Formula, System, Method, Remark, Forward barrier [eV]
a regular Si-Si bond near the interface of SiO2 on Si(001) (model 2), "1.9 Å into the Si from interface 1, total charge +1, reaction: Si-H-Si → Si-Si + H on a nearby anion", hybrid DFT (HSE06), one path at one site in one model; not checked against measurements, 1.46